Calculations on ZnHCl (P212121) with r2SCAN+rVV10 yield a pressure dependence of the mean index of refraction d⟨n⟩/dP of 40.13 10⁻³ per GPa, a maximum stress-optic constant C of 33.5 per TPa, a maximum acousto-optic figure of merit M2 for longitudinal waves of 39.79 10⁻¹⁵ s³/kg and a largest Brillouin scattering figure of merit n⁷p²/ρv of 577.3 10⁻⁹ m² s/kg. Calculations on calcium titanium nitride (CaTiN2) (P4/nmm) with HSE06 yield a theoretical Eg (direct) of 1.94 eV. Calculations on BaHgTeS (Cmc21) with HSE06 yield a theoretical bandgap energy of 1.41 eV. Calculations on cubic barium tin oxide (Pm-3m) with r2SCAN, of the electrons alone, at long wavelengths yield a refractive index n of 2.085 and an optical anisotropy Δn of 0.000. Measurements on it find a refractive index of 2.07. With LDA, we obtain for LuCo intermetallic (Pm-3m) a volume per atom of 15.7 A^3/atom. With r2SCAN, we obtain for MnIrAl2 (P4/mmm) a mass density of 9.21 g cm⁻³, a decomposition energy ΔEd (compound minus competing phases) of 91 meV/atom, a cohesion energy of 5.04 eV atom⁻¹ and a total density of states (TDOS) at EF of 0.34 per eV per atom. With r2SCAN, of the electrons alone, at long wavelengths, we obtain for sodium tin sulfide (NaSnS2) (I-42m) a refractive index n of 2.739 and an optical anisotropy Δn of 0.393. Calculations on zinc hydroxyfluoride (Cc) with r2SCAN (remark: without LO-TO splitting) yield a highest-frequency Γ mode without LO–TO splitting of 3699 cm^-1. With r2SCAN, we obtain for osmium aluminum boride (OsAlB) (Cmcm) a net magnetic moment μ of 0.00 μB per atom. With DD-RSH-CAM with spin-orbit coupling, we obtain for TlInSe2 (I4/mcm) an offset of the lowest direct gap above the band gap calculated with DD-RSH-CAM of 0.00 eV. Calculations on SbI3 (Immm) with rev-vdW-DF2 yield a mass density of 5.15 g cm⁻³. Experimentally, SbI3 (hexagonal, R-3) has a density of 4.917 g/cm³ (290 K). With r2SCAN+rVV10, from the optical spectrum, we obtain for Sr2HgN (P-3m1) a conduction-electron plasma energy of 3.82 eV.